CuO (P2$_{1}$/c, monoclinic) by r2SCAN+U => ρ 6.34 g/cc, energy above the convex hull of competing phases 28 meV per atom; vs experiment: CuO (C2/c): density 6.5 g/cm³ (298 K)
CCa$_{3}$Se (P$\bar{3}$m1, trigonal) by r²SCAN => ρ 2.42 g/cc, energy above the convex hull of competing phases 121 meV per atom, cohesive energy E$_{c}$ 4.18 eV per atom, DOS at the Fermi level 0.27 per eV per atom
MgMoCo (F-43m) by r²SCAN => ρ 6.32 g/cc, energy above the convex hull of competing phases 586 meV per atom, cohesive energy E$_{c}$ 3.44 eV per atom, DOS at the Fermi level 1.14 per eV per atom
Co$_{2}$O$_{4}$V (Cm, monoclinic) by r2SCAN+U => ρ 5.23 g/cc, energy above the convex hull of competing phases 54 meV per atom
KCu2As (I41/amd) by r2SCAN+rVV10 => ρ 4.06 g/cc, energy above the convex hull of competing phases 186 meV per atom, cohesive energy E$_{c}$ 3.17 eV per atom
Be$_{2}$InN$_{5}$Si$_{2}$ (P2$_{1}$, monoclinic) by r²SCAN => ρ 4.52 g/cc, energy above the convex hull of competing phases 80 meV per atom, cohesive energy E$_{c}$ 5.39 eV per atom
In$_{2}$Ti$_{5}$W$_{3}$ (P4/m, tetragonal) by r²SCAN => ρ 9.91 g/cc, energy above the convex hull of competing phases 48 meV per atom, cohesive energy E$_{c}$ 5.35 eV per atom, DOS at the Fermi level 0.64 per eV per atom
Al$_{2}$STe$_{2}$ (P6$_{1}$, hexagonal) by r2SCAN+rVV10 => ρ 3.91 g/cc, energy above the convex hull of competing phases 58 meV per atom, cohesive energy E$_{c}$ 3.83 eV per atom
HfLa$_{2}$O$_{4}$ (C2/m, monoclinic) by r²SCAN => ρ 6.99 g/cc, energy above the convex hull of competing phases 58 meV per atom, cohesive energy E$_{c}$ 7.08 eV per atom, DOS at the Fermi level 0.00 per eV per atom
CaTe$_{5}$Ti$_{2}$ (C2/m, monoclinic) by r²SCAN => ρ 5.43 g/cc, energy above the convex hull of competing phases 46 meV per atom, cohesive energy E$_{c}$ 3.91 eV per atom, DOS at the Fermi level 0.23 per eV per atom
AgFeO$_{4}$Se (P2$_{1}$2$_{1}$2$_{1}$, orthorhombic) by r2SCAN+U+rVV10 => ρ 5.64 g/cc, energy above the convex hull of competing phases 73 meV per atom
Co$_{3}$MoN$_{4}$ (P$\bar{4}$3m, cubic) by r²SCAN => ρ 6.29 g/cc, cohesive energy E$_{c}$ 4.97 eV per atom, DOS at the Fermi level 0.072 per eV per atom